Simulation summary

formula & system & method & remark & result \\
\hline
pristine monoclinic HfO$_2$(-111) & C atom (in C9H17N2Zr; bonded to 3 H and N; 1.7 Å above the adsorbate-free surface's top heavy atom; one of 3 alike) of the adsorbed product of the step ZrCp(NMe2)3 → Zr(C5H5)(NMe2)2* + NMe2*, coverage 0.76 × 10¹⁴ cm⁻² & PBEsol ΔSCF on r2SCAN+rVV10 geometries & not checked against measurements; the product may have lower forms & core-level C 1s binding-energy shift (relative to C bonded to 3 H and N in gaseous ZrCp(NMe2)3) -0.16 eV \\
α-cristobalite SiO2(101) with 4.9 single silanols per nm² & C atom (in C8H11O2Si; bonded to 3 H and O; one of 2 alike) of the adsorbed product of the step O-H* + SiPh(OMe)3 → O-SiPh(OMe)2* + MeOH, coverage 0.61 per nm² & PBEsol ΔSCF on r2SCAN+rVV10 geometries & not checked against measurements; the product may have lower forms & core-level C 1s binding-energy shift (relative to C bonded to 3 H and O in gaseous SiPh(OMe)3) 0.02 eV \\
hydroxylated alpha-phase Al$_2$O$_3$ (0001) with 15.3 × 10¹⁴ bridging OH groups per cm² & C atom (in a molecule with no bond to the surface; bonded to 2 H, O and C; one of 3 alike) of intact adsorbed (3-aminopropyl)triethoxysilane, coverage 0.73 × 10¹⁴ cm⁻² & PBEsol ΔSCF on r2SCAN+rVV10 geometries & not checked against measurements & core-level C 1s binding-energy shift (relative to C bonded to 2 H, O and C in gaseous APTES) -0.55 eV \\
β-Si3N4(0001) with 6.0 NH2 and 6.0 NH per nm² & C atom (in C12H29N3Ta; bonded to N and 3 C) of the adsorbed product of the step N-H* + Ta(NtBu)(NEt2)3 → N-Ta(NtBu)(NEt2)2* + HNEt2, coverage 0.67 per nm² & r2SCAN ΔSCF on r2SCAN+rVV10 geometries & not checked against measurements; the product may have lower forms & core-level C 1s binding-energy shift (relative to C bonded to N and 3 C in gaseous Ta(NtBu)(NEt2)3) -0.69 eV; initial-state part of the C 1s shift (relative to C bonded to N and 3 C in gaseous Ta(NtBu)(NEt2)3) 0.04 eV; final-state (screening) part of the C 1s shift (relative to C bonded to N and 3 C in gaseous Ta(NtBu)(NEt2)3) -0.73 eV \\